Zr₄InC₃ (space group P6₃/mmc); r2SCAN meta-GGA; calculated E_g: 0.00 eV
Sr₆P₃N (space group Ia-3); r2SCAN meta-GGA; formation energy: -1.05 eV/atom